First-principles data

## TiO2 (anatase, 16 f.u. cell, 1 Ce in place of Ti), stress-free, space group C2, the ideal anatase cell's axes a ≤ b, single domain at 0 K and fixed strain
r2SCAN+rVV10 with PBEsol's Born charges and ε∞ results
remark: this method missed its lab check; the cell is polar, so this may be a frozen ferroelectric's response
static relative permittivity ε_r (lowest principal value): 30.3
intermediate principal static relative permittivity: 73.9
largest principal zero-frequency dielectric constant: 79.9

## the gas-phase dissociative ionization e⁻ + SiO(OH) → Si(OH)⁺ + O + 2 e⁻
r2SCAN-D4//ωB97X-D3(BJ) results
remark: not checked against measurements
0 K thermochemical threshold energy: 12.72 eV